First-principles data

CH$_3$N(CH)CH$_3$* + O* -> CH$_3$N(C)CH$_3$* + OH* on Ru (0001)
functional: r2SCAN+rVV10//rev-vdW-DF2
remark: the same calculation in rev-vdW-DF2 missed its lab check
activation barrier from the separately adsorbed reactants: 1.30 eV

the reaction N2H4* + F* → NH2NH* + HF* on Mo(111)
functional: r2SCAN+rVV10//rev-vdW-DF2
remark: the same calculation in rev-vdW-DF2 missed its lab check; a lower minimum lies just before the saddle
activation barrier from the separately adsorbed reactants: 0.50 eV